crystal & case & functional & remark & result \\
\hline
Zr diffusion along the fcc Al Σ3[1$\bar{1}$0](111) STGB & - & DFT (PBEsol) & the same calculation in r2SCAN missed its lab check & segregation energy relative to the most stable site in bulk Al (negative = favourable) -0.24 eV \\
WSe$_{2}$ monolayer & one impact of a neutral 25 eV Xe atom, normal incidence, aimed 0.1 Å from the highest W atom, path passing 1.84 Å from one top Se and 1.87 Å from another, slab at 0 K, depth below the host's highest atom (negative above) & r2SCAN molecular dynamics & one trajectory, not a mean & potential energy gained by the system at time 318.3 fs 11.90 eV; potential energy gained by the system at time 360.3 fs 13.31 eV \\
a-InZnO (In:Zn = 1:5) & Zn atom (bonded to 4 O; 3.57 Å from the defect) at an O vacancy (charge 0; the missing O was bonded to 4 Zn; nearest metals Zn at 1.7 Å, Zn at 1.8 Å, Zn at 1.9 Å, Zn at 2.1 Å and Zn at 3.2 Å) & LAK on r2SCAN geometries & such values missed their lab check; a learned potential made the glass; it may ionize in a larger cell & nuclear quadrupole coupling constant C_Q of ⁶⁷Zn -20.7 MHz \\
zincblende Si$_{0.5}$Ge$_{0.5}$ & Ag$_{\mathrm{Si}}$, an ordered alloy, charge 0, spin 1/2, about Cs symmetry, nucleus: Ge with 3 Si at 2.36 to 2.38 Å and 1 Ag at 2.47 Å, 4.09 Å from the atom with the most spin & hybrid DFT (HSE06) & not the lowest state that a search found; not HSE06's ground state; may be spin-contaminated; sensitive to the k-mesh; rough, as it's sensitive to the k-mesh; the isotropic part lacks core polarization & principal HFCC A(⁷³Ge), smallest in magnitude -28.0 MHz; ⁷³Ge hyperfine principal value A$_{2}$ (ordered by magnitude) -29.1 MHz; largest-magnitude principal value of the ⁷³Ge hyperfine tensor -52.9 MHz \\
OH/Si-terminated TaSi$_{2}$(10$\bar{1}$2) with an O precoverage of 11.8 nm⁻² & cell cross-section 1.53 nm^2 & rev-vdW-DF2 & the surface itself rearranges; the layer rearranges into a lower form than its reference; the layer has a lower arrangement that the search missed & minimum adsorbate–surface O–Si distance 1.62 angstrom; d(O–H) in the adsorbate 0.97 angstrom \\
wurtzite Zn$_{0.67}$Mg$_{0.33}$O(0001) capacitor with Re(0001) electrodes under short-circuit boundary conditions & 8 cation planes thick, ordered alloy with zigzag chains of the rarer cation, hcp Re strained to fit the film, single domain, at the interface that the polarization points away from & r2SCAN+rVV10 & not checked against measurements; an interface reacted & surface density of contacts between the film's O and the electrode's Re 25.7 per nm²; minimum distance between O in the film and Re in the electrode 2.07 angstrom; ⟨d⟩ of O(film)–Re(electrode) contacts 2.13 angstrom; surface density of contacts between the film's Zn and the electrode's Re 18.4 per nm²; minimum distance between Zn in the film and Re in the electrode 2.77 angstrom; ⟨d⟩ of Zn(film)–Re(electrode) contacts 2.98 angstrom \\
single Cl atom adsorbed on monolayer 1T-SnS$_{2}$ & - & r2SCAN+rVV10 & - & shortest interatomic distance to S at the equilibrium adsorption site (lowest in energy) 2.38 angstrom; h$_{ad}$ at the global-minimum site (zero at the clean surface's outermost atom) 2.11 angstrom; Bader charge at the lowest-energy site -0.30 e; adatom spin moment magnitude (Hirshfeld) at the preferred adsorption site 0.47 μ_B \\
the reaction CO2* → CO* + O* on Ru/Si-terminated CsCl-type RuSi(110) precovered with 6.2 CO per nm² & 0.97 nm² cell & harmonic transition-state theory on r2SCAN+rVV10//rev-vdW-DF2 & the same calculation in rev-vdW-DF2 missed its lab check on clean surfaces' barriers & log10 of the forward rate constant in s⁻¹ at 200 °C 10.4; log10 of the forward rate constant in s⁻¹ at 300 °C 10.5; log10 of the forward rate constant in s⁻¹ at 400 °C 10.5; log10 of the reverse rate constant in s⁻¹ at 300 °C, per site at unit coverages 2.7 \\